DFT results

Si (Fd-3m), interstitial C at the perfect 60° dislocation, Burgers vector 1/2⟨110⟩, line along ⟨110⟩, glide plane (111), core structure: glide set, with a 5/7 ring and its core atoms paired along the line, one defect per 15.4 Å of line by r2SCAN -> dNN(C) at the dislocation core, q = 0 1.8 Å, net atomic charge of C at the dislocation core from Löwdin population analysis, charge state 0 -0.98 e, distance r from the core center, most stable site, charge state 0 2.0 Å, Voronoi excess volume, before segregation, of its most favourable core site at charge 0 3.8 %
Ru (ruthenium) (No. 194), C in an interstitial site at an edge ⟨a⟩ dislocation on the prismatic plane, b = 1/3⟨11-20⟩, line direction [0001], slip plane (1-100), one defect per 8.5 Å of dislocation line by PBEsol -> dNN(C) at the dislocation core 1.99 Å, Löwdin Q(C), core site -0.62 e, distance of the lowest-energy site from the dislocation core centre 1.5 Å, percentage excess in Voronoi volume at its preferred site in the pristine core 10.6 %
GaAs (gallium arsenide) (No. 216), C_Ga at the As core of the 30° Shockley partial dislocation, Burgers vector 1/6⟨112⟩, line along ⟨110⟩, glide plane (111), core structure: glide set, with its core atoms paired along the line, one defect per 16.0 Å of line by r2SCAN -> shortest interatomic distance from C in the bulk crystal (charge state +1) 2.11 Å, Löwdin charge of C in the bulk, charge state +1 -0.46 e
Fe (iron) (No. 229), carbon interstitial at a screw dislocation with Burgers vector b = 1/2⟨111⟩, b = 1/2⟨111⟩, ξ ∥ ⟨111⟩, defect repeated periodically every 7.4 Å along the line by RPBE -> dNN(C) at the dislocation core 1.95 Å, Löwdin Q(C), core site -1.01 e, distance of the lowest-energy site from the dislocation core centre 1.0 Å, percentage excess in Voronoi volume at its preferred site in the pristine core 3.8 %